First-principles data

| crystal | symmetry | system | functional | result |
|---|---|---|---|---|
| Se₂S | C2 | Sb-on-S substitution, on 1 of 18 sublattice sites | HSE06+D3(BJ) | calculated largest Eg near the Fermi energy 0.998 eV; calculated ε(lowest unoccupied) − ε(highest occupied) 0.000 eV |
| Pt₂Sn₃ | P6₃/mmc | Cu-on-Pt substitution, 25% Cu-doped | r2SCAN+SOC | density of states within about 0.4 eV of the Fermi energy 0.312 states/eV per atom |
| Mg₂NiCu₃ | R-3m | Ca-on-Mg substitution, on 1 of 8 sublattice sites | DFT-HSE06 | substitution energy 0.02 eV |
| Fe₂Pt₃ | Fdd2 | neutral Pt vacancy (site 2 of 2), supercell size: 30 atoms | DFT-PBEsol | density of states within about 0.4 eV of the Fermi energy 0.896 states/eV per atom; spin polarisation in the vicinity of the Fermi level -46.16 %; total spin magnetic moment of the cell 42.4 Bohr magnetons; largest atomic spin magnetic moment 3.085 Bohr magnetons |